Simulation summary

Formula  Symmetry  Case  Method  Remark  Surface energy [J m-2]
YGaGe  P3m1  (11-20) surface, 8.2 Å film  HISS  doubtful: it includes the strain energy of another functional's geometry  0.96
ScCr2Te4  C2/m  (001) surface, 18.4 Å film  SevenNet-0 (machine-learned potential)  -  0.62
Sr5Au4Ge(110) surface  P4/mmm  10.6 Å film  DFT-PBEsol  -  0.58
Sc2InS(11-20) surface  R3m  7.0 Å film  MACE-MPA-0 (machine-learned potential)  -  0.93